Calculated properties

Q: What does DFT-PBEsol give for hexagonal Nb-Au-Al compound NbAuAl (P6₃/mmc, #194)?
A: The softest optical mode frequency at q = 0 (negative if unstable) is 70.70 cm-1.

Q: What does PET-OMat-S (machine-learned potential) give for orthorhombic Y₃RhPd₂In₂Sn (Amm2, #38)?
A: The softest optical mode frequency at q = 0 (negative if unstable) is 79.27 cm-1.

Q: What does PET-OMat-S (machine-learned potential) give for orthorhombic GaAl₂As₂Sb (Imm2, #44)?
A: The softest optical mode frequency at q = 0 (negative if unstable) is 68.78 cm-1.

Q: What does DFT-PBEsol give for tetragonal SrMg₂InGe (strontium magnesium indium germanide) (I4mm, #107)?
A: The softest optical mode frequency at q = 0 (negative if unstable) is 85.67 cm-1.

Task: estimate the Stillinger-Weber (force field) result for HgZn2Se3 (Cc).
Answer: softest optical mode frequency at q = 0 (negative if unstable) 60.02 cm-1

Task: estimate the PET-OMAD-S (machine-learned potential) result for monoclinic La₈Al₂Ge (lanthanum aluminum germanide) (C2/m, #12).
Answer: softest optical mode frequency at q = 0 (negative if unstable) 23.83 cm-1

Task: estimate the DFT-PBEsol result for tetragonal Sc-Ru-Co compound Sc₂RuCo (P4/mmm, #123).
Answer: softest optical mode frequency at q = 0 (negative if unstable) 148.4 cm-1

Q: What does MACE-MPA-0 (machine-learned potential) give for rhombohedral Zr₃N (zirconium nitride) (R3̄c, #167)?
A: The softest optical mode frequency at q = 0 (negative if unstable) is 91.38 cm-1.

Task: estimate the PET-OMat-S (machine-learned potential) result for Pd4Au5 (Immm).
Answer: softest optical mode frequency at q = 0 (negative if unstable) 53.39 cm-1

Q: What does MACE-MPA-0 (machine-learned potential) give for hexagonal Ni₂SnSb (nickel tin antimonide) (P6̄m2, #187)?
A: The softest optical mode frequency at q = 0 (negative if unstable) is 127.0 cm-1.

Task: estimate the DFT-PBEsol result for tetragonal ordered Mg₂In₂.₅Ga₀.₅ (P4/mmm, #123).
Answer: softest optical mode frequency at q = 0 (negative if unstable) 23.42 cm-1

Task: estimate the PET-OMat-S (machine-learned potential) result for tetragonal Ni-Au compound Ni₄Au₃ (I4/mmm, #139).
Answer: softest optical mode frequency at q = 0 (negative if unstable) 50.68 cm-1

Q: What does MEAM (force field) give for Co3Pt (I4/mmm)?
A: The softest optical mode frequency at q = 0 (negative if unstable) is 103.6 cm-1.

Q: What does DFT-PBEsol give for rhombohedral BeZn₃S₂Se₂ (R3m, #160)?
A: The softest optical mode frequency at q = 0 (negative if unstable) is 48.59 cm-1.

Task: estimate the DFT-PBEsol result for rhombohedral AgCuF₆ (silver copper fluoride) (R3̄, #148).
Answer: softest optical mode frequency at q = 0 (negative if unstable) 86.40 cm-1

Task: estimate the DFT-PBEsol result for monoclinic Sc-Ir-Ga compound Sc₃Ir₂Ga₄ (C2/m, #12).
Answer: softest optical mode frequency at q = 0 (negative if unstable) 70.94 cm-1

Q: What does DFT-PBEsol give for rhombohedral V₂AlC (vanadium aluminum carbide) (R3m, #160)?
A: The softest optical mode frequency at q = 0 (negative if unstable) is 186.5 cm-1.

Task: estimate the MACE-MPA-0 (machine-learned potential) result for Ta4CoAl (P4/mcc).
Answer: softest optical mode frequency at q = 0 (negative if unstable) 62.57 cm-1

Task: estimate the PET-OMat-S (machine-learned potential) result for rhombohedral ordered Cs₀.₂Rb₀.₈I (R3̄m, #166).
Answer: softest optical mode frequency at q = 0 (negative if unstable) 20.40 cm-1

Q: What does MACE-MPA-0 (machine-learned potential) give for Ca6Sn2O (P-3m1)?
A: The softest optical mode frequency at q = 0 (negative if unstable) is 61.61 cm-1.

Task: estimate the MACE-MPA-0 (machine-learned potential) result for tetragonal Ba₃Ni₂O₆ (barium nickel oxide) (I4/mmm, #139).
Answer: softest optical mode frequency at q = 0 (negative if unstable) 65.88 cm-1

Q: What does DFT-PBEsol give for rhombohedral Ni-Cu-Al compound NiCu₃Al (R3m, #160)?
A: The softest optical mode frequency at q = 0 (negative if unstable) is 79.74 cm-1.

Q: What does PET-MAD-S 1.6 (machine-learned potential) give for tetragonal CdZn₄S₄Se (I4̄m2, #119)?
A: The softest optical mode frequency at q = 0 (negative if unstable) is 49.02 cm-1.

Task: estimate the PET-MAD-S 1.6 (machine-learned potential) result for Y2AuCuSi2 (P-6m2).
Answer: softest optical mode frequency at q = 0 (negative if unstable) 61.56 cm-1